crystal & space group & case & method & remark & result \\
\hline
MgAg3 & I4/mmm & - & DFT-PBEsol & - & density of states within about 0.2 eV of the Fermi level 0.285 states/eV per atom; mean Fermi velocity 12.84 10⁵ m/s \\
D019 Ti$_3$Sn(0001) surface & - & 9.4 Å slab & DFT-PBEsol & - & density of states within about 0.2 eV of the Fermi level 1.480 states/eV per atom \\
TaSiC2 & P63mc & - & DFT-PBEsol & - & density of states within about 0.2 eV of the Fermi level 0.364 states/eV per atom \\
Tl$_2$VCS(11$\bar{2}$0) surface & P$\bar{6}$m2 & 5.2 Å slab & DFT-PBEsol & - & density of states within about 0.2 eV of the Fermi level 0.571 states/eV per atom; spin polarisation near the Fermi level 93.64 %; largest spin moment on one atom 0.723 μB \\
Rh$_3$Si$_2$(0001) surface & P$\bar{3}$m1 & 10.1 Å slab & DFT-PBEsol & - & density of states within about 0.2 eV of the Fermi level 0.548 states/eV per atom \\
Ta$_2$MoCo(1 1 0) surface & Fm$\bar{3}$m & 8.9 Å slab & rev-vdW-DF2 & - & density of states within about 0.2 eV of the Fermi level 0.881 states/eV per atom; spin polarisation near the Fermi level 8.84 %; largest spin moment on one atom 0.839 μB \\
Co$_2$NiSi$_6$(1 0 0) surface & Immm & 3.8 Å slab & DFT (LDA) & - & density of states within about 0.2 eV of the Fermi level 0.526 states/eV per atom \\
ordered Hf$_{0.5}$Ti$_{0.5}$GeSi(1 1 0) surface & F222 & 6.5 Å slab & r2SCAN+SOC & - & density of states within about 0.2 eV of the Fermi level 0.429 states/eV per atom \\
NiAl(10$\bar{1}$0) surface & R$\bar{3}$m & 7.0 Å slab & DFT-PBEsol & - & density of states within about 0.2 eV of the Fermi level 0.529 states/eV per atom \\
TaCu(11$\bar{2}$0) surface & R$\bar{3}$m & 9.8 Å slab & DFT (LDA) & - & density of states within about 0.2 eV of the Fermi level 0.795 states/eV per atom \\
TiAl & P4/nmm & (100) surface, 9.8 Å film & vdW-DF-cx & - & density of states within about 0.2 eV of the Fermi level 0.966 states/eV per atom \\
orthorhombic PdSi(1 0 0) surface & - & 5.5 Å slab & DFT-PBEsol & doubtful & density of states within about 0.2 eV of the Fermi level 0.431 states/eV per atom \\
PtPdGeSi(1 0 0) surface & Pmn2$_1$ & 5.4 Å slab & DFT-PBE & - & density of states within about 0.2 eV of the Fermi level 0.477 states/eV per atom \\
RuO$_2$ & - & (100) thin film, t ≈ 11 Å, outermost O atoms replaced with S & DFT-PBE & - & density of states within about 0.2 eV of the Fermi level 0.597 states/eV per atom \\
BaMn2P2 & - & (101) film, about 7 Å thick, with Sb for the outermost P & RPBE & - & density of states within about 0.2 eV of the Fermi level 0.726 states/eV per atom; spin polarisation near the Fermi level -25.16 %; largest spin moment on one atom 2.951 μB \\
MoReS$_2$Te$_2$(1 1 0) surface & Imm2 & 15.3 Å slab & DFT-PBE & - & density of states within about 0.2 eV of the Fermi level 0.323 states/eV per atom \\
ullmannite NiSbS(0 0 1) surface & - & 11.9 Å slab & DFT-r2SCAN & - & density of states within about 0.2 eV of the Fermi level 0.432 states/eV per atom \\
MnFe$_2$Ni$_9$(0001) surface & P$\bar{3}$m1 & 18.2 Å slab & DFT-PBEsol & - & density of states within about 0.2 eV of the Fermi level 0.829 states/eV per atom; spin polarisation near the Fermi level -47.85 %; largest spin moment on one atom 3.067 μB \\
Pd$_4$Se(0 0 1) surface & P$\bar{4}$2$_1$c & 8.5 Å slab & DFT-PBE & - & density of states within about 0.2 eV of the Fermi level 0.734 states/eV per atom \\
Pt$_2$Al$_3$(10$\bar{1}$0) surface & P$\bar{3}$m1 & 3.7 Å slab & DFT-PBE & - & density of states within about 0.2 eV of the Fermi level 0.555 states/eV per atom \\
TaNiB$_2$(0 0 1) surface & Pnma & 12.2 Å slab & DFT-PBEsol & - & density of states within about 0.2 eV of the Fermi level 0.475 states/eV per atom \\
ordered In$_{0.5}$Ga$_{0.5}$Sb(0 1 0) surface & Cm & 14.1 Å slab & AM05 & - & density of states within about 0.2 eV of the Fermi level 0.413 states/eV per atom \\
Fe3SSe2 & P3m1 & sheet, 1 layer & PBE+D3(BJ) & doubtful & density of states within about 0.2 eV of the Fermi level 0.987 states/eV per atom \\
ThN & - & (001) film, about 13 Å thick, with Hf for the outermost Th & DFT-PBEsol & - & density of states within about 0.2 eV of the Fermi level 0.433 states/eV per atom \\
HfZrC2 & R-3m & (10-10) surface, 4.7 Å film & DFT-PBE & - & density of states within about 0.2 eV of the Fermi level 0.878 states/eV per atom \\
corundum-type Ti$_2$O$_3$(0001) surface & R$\bar{3}$c & 7.0 Å slab & DFT-r2SCAN & - & density of states within about 0.2 eV of the Fermi level 1.252 states/eV per atom \\
Mn$_3$Sn(0001) surface & P6$_3$/mmc & 8.5 Å slab & DFT-PBE & - & density of states within about 0.2 eV of the Fermi level 1.058 states/eV per atom; spin polarisation near the Fermi level -5.55 %; largest spin moment on one atom 2.698 μB \\
W2MoGe3Si3 & Cm & (010) surface, 4.6 Å film & DFT-PBEsol & - & density of states within about 0.2 eV of the Fermi level 0.593 states/eV per atom \\
Ti$_2$AgCu(1 1 0) surface & P4mm & 4.5 Å slab & DFT-PBE & - & density of states within about 0.2 eV of the Fermi level 1.310 states/eV per atom \\
Ta$_2$Si & I4/mcm & - & DFT-r2SCAN & - & density of states within about 0.2 eV of the Fermi level 0.505 states/eV per atom \\
θ-Al$_2$Cu(1 0 1) surface & I4/mcm & 9.4 Å slab & WC & - & density of states within about 0.2 eV of the Fermi level 0.382 states/eV per atom \\
TiCo & Pm$\bar{3}$m & - & DFT-PBEsol & doubtful & density of states within about 0.2 eV of the Fermi level 1.066 states/eV per atom; spin polarisation near the Fermi level 16.32 % \\